Formula & Symmetry & Case & Theory & Remark & Total spin magnetic moment of the cell [μB] & Maximum site-projected spin moment [μB] \\
\hline
HfSnSSe$_{3}$ & P3m1 & neutral selenium vacancy (site 3 of 3), 24-atom supercell & PBE+D3(BJ) & doubtful: the moment doesn't fit the electron count, so bands are partly filled on this k-mesh & 1.452 & 0.208 \\
hafnium zirconium titanium oxide Hf$_{2}$ZrTiO$_{8}$ & P-42m & neutral hafnium vacancy, 24-atom supercell & revPBE & - & 0.006 & 0.001 \\
hafnium tin oxide HfSn$_{3}$O$_{8}$ & C222 & oxygen-site nitrogen (site 3 of 3), x_N = 4.17% & r²SCAN & - & 1 & 0.626 \\
fluorite-type SrF$_{2}$ & - & fluorine-site oxygen, substituted fraction x = 1/16 & GGA-PBEsol & - & 1 & 0.491 \\
yttrium aluminum nitride YAl$_{3}$N$_{4}$ & Cm & nitrogen-site carbon (site 3 of 8), x_C = 6.25% & MS2 & - & 1 & 0.341 \\
zinc cobalt sulfide ZnCo$_{2}$S$_{4}$ & I4$_{1}$/amd & zinc-site aluminum, substituted fraction x = 1/4 & GGA-PBEsol & doubtful & 0.212 & 0.026 \\
In$_{2}$Ga$_{2}$Se$_{3}$Te & P3m1 & tellurium-site antimony, substituted fraction x = 1/4 & PBEsol+D3(BJ) & doubtful & 0.182 & 0.011 \\
ScN & I4/mmm & Si substituting for N, under -3% of biaxial strain in the (001) plane, 1 in 16 & GGA-PBE & doubtful & 0.415 & 0.075 \\